| Crystal | Functional | Remark | Result | experiment |
|---|---|---|---|---|
| GaSb/AlSb heterostructure, pseudomorphic on GaAs₀.₃₁₂₅Sb₀.₆₈₇₅(001) | HSE06 + spin-orbit coupling | - | conduction band offset ΔEc (positive if lower in the first layer) 0.0596 eV; valence band offset ΔEv (positive if lower in the second layer) 0.458 eV; computed energy gap of the first layer 0.701 eV; computed energy gap of the second layer 1.22 eV | the interface of GaSb with AlSb: conduction band offset 0.51 eV (in size, (100) face, AlSb on GaSb(100), photoemission), valence band offset 0.4 eV (in size, superlattice, photoemission) |
| β-Al₀.₅In₀.₅GaO₃/β-Al₀.₂₅Ga₁.₇₅O₃ heterostructure, pseudomorphic on β-Al₀.₂₅Ga₁.₇₅O₃(010) | a dielectric-dependent hybrid + spin-orbit coupling | - | conduction band offset ΔEc (positive if lower in the first layer) 0.392 eV; computed energy gap of the first layer 4.69 eV; computed energy gap of the second layer 5.31 eV | - |
| In₀.₂₅Ga₀.₇₅As/GaAs₀.₃₁₂₅Sb₀.₆₈₇₅ heterostructure, pseudomorphic on InP(001) | HSE06 + spin-orbit coupling | - | conduction band offset ΔEc (positive if lower in the first layer) 0.515 eV; valence band offset ΔEv (positive if lower in the second layer) -0.471 eV; computed energy gap of the first layer 0.609 eV; computed energy gap of the second layer 0.652 eV | - |
| GaAs₀.₅P₀.₅/AlAs₀.₃₇₅P₀.₆₂₅ heterostructure, pseudomorphic on Al₀.₈₁₂₅Ga₀.₁₈₇₅As(001) | HSE06 + spin-orbit coupling | - | conduction band offset ΔEc (positive if lower in the first layer) -0.453 eV; valence band offset ΔEv (positive if lower in the second layer) 0.627 eV; computed energy gap of the first layer 1.70 eV; computed energy gap of the second layer 1.87 eV | - |
| CdS/In0.875Ga0.125As0.5625P0.4375 on InP(110) | HSE06 + spin-orbit coupling | this method failed a lab check: barrier for electrons | conduction band offset ΔEc (positive if lower in the first layer) -0.0152 eV | - |
| GaAs/In₀.₂₅Al₀.₃₇₅Ga₀.₃₇₅As₀.₈₁₂₅P₀.₁₈₇₅ heterostructure, pseudomorphic on GaAs(001) | HSE06 + spin-orbit coupling | - | conduction band offset ΔEc (positive if lower in the first layer) 0.199 eV; valence band offset ΔEv (positive if lower in the second layer) 0.202 eV; computed energy gap of the first layer 1.30 eV; computed energy gap of the second layer 1.71 eV | - |
| ZnTe/CdS₀.₄₃₇₅Se₀.₅₆₂₅ heterostructure, pseudomorphic on ZnTe(001) | HSE06 + spin-orbit coupling | - | conduction band offset ΔEc (positive if lower in the first layer) -1.33 eV; valence band offset ΔEv (positive if lower in the second layer) 0.928 eV; computed energy gap of the first layer 1.99 eV; computed energy gap of the second layer 1.59 eV | - |
| ZnO/Mg0.3125Cd0.25Zn0.4375O on ZnO(10−10) | HSE06 + spin-orbit coupling | - | conduction band offset ΔEc (positive if lower in the first layer) -0.123 eV; computed energy gap of the first layer 2.47 eV; computed energy gap of the second layer 2.54 eV | - |
| GaSb/InAs on InAs(110) | HSE06 + spin-orbit coupling | - | conduction band offset ΔEc (positive if lower in the first layer) -0.946 eV; valence band offset ΔEv (positive if lower in the second layer) 0.627 eV; computed energy gap of the first layer 0.619 eV; computed energy gap of the second layer 0.300 eV | the interface of GaSb with InAs: conduction band offset 0.88 eV (in size), valence band offset 0.51 eV (in size) |
| Si₀.₇₁₈₇₅Ge₀.₂₈₁₂₅/Si₀.₇₅Ge₀.₂₅ heterostructure, pseudomorphic on Si(001) | HSE06 + spin-orbit coupling | - | conduction band offset ΔEc (positive if lower in the first layer) -0.0108 eV; valence band offset ΔEv (positive if lower in the second layer) 0.0316 eV; computed energy gap of the first layer 0.915 eV; computed energy gap of the second layer 0.935 eV | - |
| GaN/In₀.₀₆₂₅Al₀.₃₁₂₅Ga₀.₆₂₅N heterostructure, pseudomorphic on GaN(101̄0) | HSE06 + spin-orbit coupling | - | conduction band offset ΔEc (positive if lower in the first layer) 0.144 eV; computed energy gap of the first layer 3.22 eV; computed energy gap of the second layer 3.43 eV | - |
| GaAs0.5625P0.375Sb0.0625/In0.125Al0.6875Ga0.1875P on GaP(001) | HSE06 + spin-orbit coupling | - | conduction band offset ΔEc (positive if lower in the first layer) -0.376 eV; valence band offset ΔEv (positive if lower in the second layer) 0.987 eV; computed energy gap of the first layer 1.50 eV; computed energy gap of the second layer 2.11 eV | - |
| Al₀.₅₆₂₅Ga₀.₄₃₇₅Sb/InAs heterostructure, pseudomorphic on InAs₀.₉₃₇₅Sb₀.₀₆₂₅(001) | HSE06 + spin-orbit coupling | - | conduction band offset ΔEc (positive if lower in the first layer) -1.33 eV; valence band offset ΔEv (positive if lower in the second layer) 0.351 eV; computed energy gap of the first layer 1.23 eV; computed energy gap of the second layer 0.254 eV | - |
| In₀.₅Al₀.₁₂₅Ga₀.₃₇₅As₀.₆₈₇₅P₀.₃₁₂₅/In₀.₈₇₅Ga₀.₁₂₅P heterostructure, pseudomorphic on In₀.₃₇₅Ga₀.₆₂₅As(001) | HSE06 + spin-orbit coupling | - | conduction band offset ΔEc (positive if lower in the first layer) 0.0278 eV; valence band offset ΔEv (positive if lower in the second layer) 0.285 eV; computed energy gap of the first layer 1.14 eV; computed energy gap of the second layer 1.45 eV | - |
| GaAs/Al₀.₉₃₇₅Ga₀.₀₆₂₅As₀.₂₅P₀.₇₅ heterostructure, pseudomorphic on GaAs(001) | HSE06 + spin-orbit coupling | - | conduction band offset ΔEc (positive if lower in the first layer) -0.212 eV; valence band offset ΔEv (positive if lower in the second layer) 0.771 eV; computed energy gap of the first layer 1.30 eV; computed energy gap of the second layer 1.86 eV | - |
| Ge/Si₀.₄₀₆₂₅Ge₀.₅₆₂₅Sn₀.₀₃₁₂₅ heterostructure, pseudomorphic on Si(001) | HSE06 + spin-orbit coupling | - | conduction band offset ΔEc (positive if lower in the first layer) -0.205 eV; valence band offset ΔEv (positive if lower in the second layer) 0.359 eV; computed energy gap of the first layer 0.455 eV; computed energy gap of the second layer 0.608 eV | - |